Calculated properties

* M-type LuTaO4 (C2/c): G0W0 from r2SCAN calculated difference between the direct and fundamental G0W0 band gaps without excitonic effects 0.14 eV